| Formula | Space group | Case | Theory | Remark | Result |
|---|---|---|---|---|---|
| orthorhombic Sn7ZnO8 | Pmm2, No. 25 | -1.5% biaxial strain in the (001) plane, other dimensions held | PBE+D3(BJ) | - | orientationally averaged effective hole mass (harmonic average) 1.775 mₑ; total energy per atom referenced to zero strain 4.649 meV/atom; ⟨σ∥⟩ (tension positive) -2.649 GPa |
| InS | - | sheet, +0.8% uniaxial strain in its plane, at right angles to a shortest lattice vector | r2SCAN | doubtful | orientationally averaged effective hole mass (harmonic average) 3.732 mₑ |
| Mg4NSbCl2 | I-4m2 | - | PBEsol | doubtful | orientationally averaged effective hole mass (harmonic average) 0.510 mₑ |
| monoclinic ZrTi3O8 | P2, No. 3 | +1.6% uniaxial strain along [001] | r2SCAN | - | orientationally averaged effective hole mass (harmonic average) 2.135 mₑ; total energy per atom referenced to zero strain 2.181 meV/atom; axial stress under uniaxial loading (tensile positive) 4.082 GPa |
| orthorhombic BaSrHfSnO6 | Pmmm, No. 47 | - | PBE | doubtful | orientationally averaged effective hole mass (harmonic average) 1.197 mₑ |
| Zn6SSe5 | P3m1 | - | PBEsol | - | orientationally averaged effective hole mass (harmonic average) 0.263 mₑ |
| trigonal Cs2PtC2 | P-3m1, No. 164 | - | r2SCAN+rVV10 | doubtful | orientationally averaged effective hole mass (harmonic average) 0.369 mₑ |
| monoclinic SnSi3O8 | C2, No. 5 | on the lattice of GeSi3O8 | PBE | - | orientationally averaged effective hole mass (harmonic average) 3.266 mₑ |